First-principles data

r²SCAN run on Y4NiAg (space group F-43m) finished: elastic tensor component C11 = 90.5 GPa, elastic tensor component C12 = 43.7 GPa, elastic tensor component C44 = 25.6 GPa
r²SCAN run on WPd2Pt (space group P4mm) finished: volume per atom = 15.1 A^3/atom
r²SCAN+rVV10 run on PtSe₄Sn₅ (space group I4/mmm) finished: interband contribution to ε2 at 3 eV = 16, interband contribution to ε2 at 5 eV = 5.6
r²SCAN run on AlCrV (space group P3m1) finished: R at λ = 450 nm = 53 %, R at λ = 550 nm = 56 %, R at λ = 633 nm = 50 %, R at λ = 650 nm = 50 %
r²SCAN run on La4IrSi3 (space group Pmm2) finished: g(EF) = 0.70 per eV per atom
r²SCAN run on Y4Ni3Al16 (space group P4/mmm) finished: unscreened plasma energy of the conduction electrons = 3.20 eV, minimum Drude plasma frequency over polarization directions = 2.06 eV, lowest plasmon frequency = 15.46 eV, solar energy absorption of an opaque layer = 42 %, T_lum (film thickness 10 nm) = 16 %, width of the hyperbolic region = 0.00 eV
r²SCAN+rVV10 run on Na₄PmTb₃Te₈ (space group R3̄m) finished: electron eff. mass (ab plane) = 0.42 mₑ, c-axis electron effective mass = 0.63 mₑ
r²SCAN run on K4Er(P3O9)2Cl·3H2O (space group P63/m) finished: volume per atom = 13.1 A^3/atom
r²SCAN run on IrNi₆Zn (space group P4/mmm) finished: number of 3d electrons per nickel atom in filled states = 8.8, occupied Ni 3d band center relative to the Fermi level = -2.22 eV, number of 5d electrons per iridium atom in filled states = 8.1, occupied Ir 5d band center relative to the Fermi level = -3.67 eV, number of 3d electrons per zinc atom in filled states = 10, occupied Zn 3d band center relative to the Fermi level = -7.43 eV
r²SCAN run on LiAgCaCl4 (space group Imma) finished: E_f = -1.93 eV atom⁻¹
r²SCAN run on AlNiTi₂ (space group I4/mmm) finished: mean Bader effective charge QB of Ti = 0.68 e, mean Bader effective charge QB of Ni = -1.70 e, mean Bader effective charge QB of Al = 0.34 e
r²SCAN run on BaIn₂Pt (space group Cmcm) finished: real relative permittivity (n² − k²) at 633 nm = -2.8, ε2 at 633 nm = 16
r²SCAN run on spinel MnS₄Yb₂ finished: occupied S 3p band center relative to the Fermi level = -2.11 eV
r²SCAN run on P₂Pd₇Sc (space group I4/mmm) finished: volume per atom = 15.4 A^3/atom
r²SCAN+U run on MnBO3 (space group C2/c) finished: saturation magnetization = 1.02 T
r²SCAN+rVV10 run on In₂SnTe₂ (space group C2/m) finished: real relative permittivity (n² − k²) at 633 nm = 1.7, ε2 at 633 nm = 36
r²SCAN run on V5W5Si6 (space group Amm2) finished: magnetic moment per atom = 0.00 μB/atom
r²SCAN+rVV10 run on In₂SSe₂ (space group C2/m) finished: Pugh's ductility index (B/G) = 1.60, longitudinal speed of sound = 2.90 km/s, shear-wave speed cs = 1.69 km/s, mean acoustic wave velocity = 1.88 km/s, Debye temperature = 186 K, amorphous limit of the lattice thermal conductivity = 0.39 W/(m K)
r²SCAN run on YZrTi (space group Pmmn) finished: E_f = 0.14 eV atom⁻¹
r²SCAN run on AgCa₂In (space group Fm3̄m) finished: g(EF) = 0.59 per eV per atom
r²SCAN run on Cu₂InMg (space group P6₃/mmc) finished: plasma frequency = 7.07 eV, rms Fermi velocity ⟨v_F²⟩^(1/2) = 11.1 ×10⁵ m/s, product of resistivity and mean free path = 11.2 ×10⁻¹⁶ Ω m², min. plasma freq. = 5.57 eV, largest intraband plasma frequency = 7.72 eV, best-axis ρλ = 9.71 ×10⁻¹⁶ Ω m²
r²SCAN run on GaNi₇Si₂ (space group I4/mmm) finished: volume-specific absorption cross-section σ_abs/V of a small sphere in H₂O (400–700 nm) = 21 μm²/μm³, volume-specific absorption cross-section σ_abs/V of a small sphere in H₂O (700–1350 nm) = 3.9 μm²/μm³
r²SCAN run on F₄KTl (space group P3₁) finished: ΔE_hull = 0.0 meV/atom, energy of cohesion = 3.49 eV atom⁻¹, calculated density = 5.54 g/cc, ΔEf with SOC = -2.393 eV atom⁻¹; vs expt.: density 5.65 g/cm³ (measured density)
r²SCAN run on Al₉Sc₂Zn (space group P4/mmm) finished: smallest aluminum–aluminum separation d_min = 2.83 angstrom, dNN(Zn–Al) = 2.83 angstrom, dNN(Sc–Al) = 2.86 angstrom
r²SCAN run on Ge₂RhY (space group Immm) finished: elastic tensor component C44 = 59.8 GPa, elastic tensor component C55 = 35.9 GPa, elastic tensor component C66 = 56.5 GPa
r²SCAN run on Ba₃In₉Pd₂ (space group Immm) finished: Ba 5d contribution to N(EF) in states per eV per Ba atom = 0.51, Pd 4d contribution to N(EF) in states per eV per Pd atom = 0.21, In 5s contribution to N(EF) in states per eV per In atom = 0.051, In 5p contribution to N(EF) in states per eV per In atom = 0.35
r²SCAN run on Y5InGa2 (space group I4/mcm) finished: volume per atom = 27.0 A^3/atom
r²SCAN+U+rVV10 run on F₄V (space group P2₁/c) finished: magnetic moment per atom = 0.00 μB/atom
r²SCAN+rVV10 run on Ba₂OSb₂Zn₂ (space group P6₃/mmc) finished: mean Bader effective charge QB of Ba = 1.37 e, mean Bader effective charge QB of Zn = 0.46 e, mean Bader effective charge QB of Sb = -1.15 e, mean Bader effective charge QB of O = -1.36 e
r²SCAN run on C₆Hf₅Nb (space group C2/m) finished: K0 = 258 GPa
r²SCAN run on Ga₄La₃Ni₂ (space group C2/m) finished: wavelength of the dip in R(λ) = 560 nm, dip reflectance = 49 %
r²SCAN run on CdH₉K₃Mg₂ (space group P3̄m1) finished: CBM effective mass = 0.33 mₑ